Computed values

| Crystal | Space group | Case | Theory | Remark | Result |
|---|---|---|---|---|---|
| clean Al(111) | - | S atom (bonded to H and C, and to Al of the surface) of intact adsorbed EtSH, adsorbed at a surface density of 0.91 × 10¹⁴ per cm² | r2SCAN ΔSCF on r2SCAN+rVV10 geometries | its lab check passed, but had no case like this | S 2p3/2 core-level binding energy (CLBE, Fermi-level reference, aligned to one measured peak) 163.91 eV |
| 4H-SiC | P63mc | interstitial Li, 4H polytype, charge +1, no free-carrier scattering, 1e20 defects/cm³, averaged over directions | HSE06 (partly with r2SCAN force constants) + T-matrix and Boltzmann transport | the same calculation in r2SCAN missed its lab check on dopants that give free carriers; the defect's scattering is probably a little low | lattice thermal conductivity (LTC) at T = 200 K 763 W/(m·K); lattice thermal conductivity (LTC) at T = 400 K 253 W/(m·K); lattice thermal conductivity (LTC) at T = 600 K 153 W/(m·K) |
| a free-standing (100) film of 9 cation layers cut from rock salt (Fm-3m) MgO | - | bare | r2SCAN+rVV10 | not checked against measurements | interlayer spacing between cation layers 1 and 2 (numbered from the surface, averaged over both faces) 2.071 angstrom; interlayer spacing between cation layers 2 and 3 (numbered from the surface, averaged over both faces) 2.098 angstrom; interlayer spacing between cation layers 3 and 4 (numbered from the surface, averaged over both faces) 2.092 angstrom; interlayer spacing between cation layers 4 and 5 (numbered from the surface, averaged over both faces) 2.093 angstrom |
| bare Cu(111) | - | bis(ethylcyclopentadienyl)ruthenium adsorbed on a full inhibitor layer of CF3COOH (bound by CF3COOH → C2O2F3* + ½ H2; 6.1 per nm²), 1.48 nm² cell | rev-vdW-DF2//r2SCAN+rVV10 | not checked against measurements; the adsorbed precursor is ionized, so this holds only at about one per cell | non-dissociative adsorption energy (negative if bound) -0.87 eV |
| Al₂O₃ (aluminium oxide) | - | oxygen recoil atom, α-Al2O3 structure type, 4 coordinating Al atoms, supercell of 190 atoms at 0 K, launched along [0.96 -1 0.04 0.74] with 46.9 eV of kinetic energy, 29° from the vector to a coordinating atom, O atom 2.6 Å ahead lying 0.8 Å off the recoil line, individual trajectory | r2SCAN molecular dynamics | - | PKA kinetic energy at t = 2.84 fs 39.48 eV; PKA kinetic energy at t = 3.81 fs 32.56 eV; PKA kinetic energy at t = 5.93 fs 22.47 eV; PKA kinetic energy at t = 8.52 fs 20.93 eV; PKA kinetic energy at t = 12.81 fs 10.80 eV; PKA kinetic energy at t = 19.08 fs 1.02 eV |
| amorphous In-Ga-Zn-O (In:Ga:Zn = 1:4:1) | - | O atom (bonded to 2 Ga and 1 Zn; 2.51 Å from the defect) at interstitial H (charge -1; as a hydroxyl; nearest metals Ga at 2.4 Å, In at 2.4 Å, Ga at 2.6 Å, Ga at 2.7 Å and Ga at 3.3 Å) | HSE06 on r2SCAN geometries | such values missed their lab check; a learned potential made the glass; metals trap two of the electrons, and in HSE06 such forms are almost never as stable as charge +1; includes a lasting rearrangement of the glass | C_Q (e²qQ/h) of ¹⁷O 5.22 MHz |
| amorphous Ga-Zn-O with Ga:Zn = 1:5 | - | Zn atom (neighbours O at 1.90, 1.93, 1.99 and 2.00 Å; nearest metal Zn at 2.74 Å; 4.1 Å from the defect) at an O vacancy holding one H (charge 0; as H on metal; the missing O was bonded to 1 Ga and 3 Zn; nearest metals Ga at 1.7 Å, Zn at 2.0 Å, Zn at 2.0 Å, Zn at 2.2 Å and Zn at 3.1 Å) | DFT-r2SCAN | a learned potential made the glass; this form is never the stable one in HSE06 | s-like net spin within the atom's PAW radius 0.003 electrons; spin-up minus spin-down p occupancy of the atom's PAW sphere 0.003 electrons; atomic d spin population ρd within the PAW radius 0.002 electrons |
| OH-terminated amorphous SiO₂ (4.1 OH nm⁻²) | - | reaction O-H* + AlEt3 → O-AlEt2* + C2H6 (AlEt3 = triethylaluminium) at a full inhibitor layer of (dimethylamino)trimethylsilane (bound by SiMe3(NMe2) + H* → SiC3H9* + C2H7N; 2.8 per nm²), lateral cell area 1.45 nm², under 10 Pa of gas | transition-state theory on ωB97M-V//r2SCAN+rVV10 | not checked against measurements; one patch of a glass that a learned potential made; the slab has a lower form; with estimated vibrations | Arrhenius activation energy of the reaction from the adsorbed state at 250 °C 1.60 eV; base-10 logarithm of the unimolecular rate constant from the adsorbed state in s⁻¹ at 250 °C -5.5; log10 kr (reverse reaction, kr in s⁻¹) at 250 °C -19.4; log10 of the reactive sticking coefficient at 250 °C -16.4 |
| Si(001)-(2×1) with all other surface sites capped by H | - | reaction NH3(g) → NH2* + H* (dissociative adsorption; NH2 goes to the Si atom and H to the Ge atom) at the two atoms of one dimer (bare Si and bare Ge), 2.36 nm² slab cell | r2SCAN+rVV10 | this method missed its lab check on barriers | ΔE‡ (from the adsorbed state) 0.97 eV; transition-state energy relative to the separated reactants -0.50 eV; Ea,rev 1.59 eV |
| ionizing collision of an electron with a free VI₄ molecule producing VI₃ + I⁺ + 2e | - | - | r2SCAN-D4//ωB97X-D3(BJ) | not checked against measurements; includes a large, rough spin-orbit shift | Eth (thermochemical, 0 K) 12.50 eV |
| pair of neutral In and W atoms in vacuum | - | lowest-energy state found, with respect to the isolated atoms | scalar-relativistic ωB97M-V | not checked against measurements; lacks spin-orbit coupling, which matters here | potential energy of interaction with the atoms 1.8 Å apart 9.818 eV; potential energy of interaction with the atoms 2 Å apart 3.719 eV; potential energy of interaction with the atoms 2.2 Å apart 0.496 eV; potential energy of interaction with the atoms 2.4 Å apart -1.056 eV; potential energy of interaction with the atoms 2.6 Å apart -1.678 eV |
| the gas-phase reaction CH2CHCCH → CHCCCH + H2 | - | - | ωB97M(2)//PBE0-D3(BJ) | not checked against measurements | molar enthalpy of reaction at 298 K 173.8 kJ mol⁻¹ |
| oxygen vacancy near the interface of germanium (001) with GeO₂ | - | a-GeO₂ side, 2.5 Å from interface 2, site with 2 Ge nearest neighbors | TASK | one site in one model; not converged with the cell's size; the same calculation in HSE06 missed its lab check | effective correlation energy U_eff at charge state +1 0.43 eV; effective correlation energy U_eff at charge state 0 1.85 eV |
| amorphous In-Zn-O with In:Zn = 5:1 | - | In atom (bonded to 6 O; 3.76 Å from the defect) at an O vacancy holding one H (charge +1; as H on metal; the missing O was bonded to 1 In and 2 Zn; nearest metals In at 1.8 Å, Zn at 2.1 Å, Zn at 2.7 Å, In at 3.6 Å and In at 3.6 Å) | DFT-r2SCAN | not checked against measurements; a learned potential made the glass; without the cell's charged background, about 0.2 eV higher per unit of positive charge; with the core hole its sign may differ | In 1s XPS binding energy shift (initial-state approximation) referenced to the mean of all In sites in the defect-free film 0.44 eV; initial-state chemical shift of the In 1s XPS binding energy from the same atom's defect-free value 0.06 eV |
| triclinic Ge₄Se₃S | P1̄, triclinic | As substitutional on Ge (As_Ge), ordered alloy, Wyckoff position 2i with 1 S and 2 Se neighbors at an average distance of 2.53 Å | DFT-HSE06 | this method missed its lab check | (+1/-1) CTL above the VBM 0.91 eV; (+1/-1) CTL below the CBM 0.56 eV |
| amorphous In-Ga-Zn-O (In:Ga:Zn = 1:1:4) | - | Ga atom (bonded to 4 O; 3.82 Å from the defect) at an O vacancy (charge +2; the missing O was bonded to 2 In and 2 Zn; nearest metals Zn at 2.4 Å, In at 2.4 Å, In at 2.4 Å, Zn at 2.9 Å and Zn at 3.4 Å) | DFT-r2SCAN | such values missed their lab check; a learned potential made the glass | ⁷¹Ga quadrupolar coupling constant C_Q -9.4 MHz; quadrupole asymmetry parameter η 0.67 |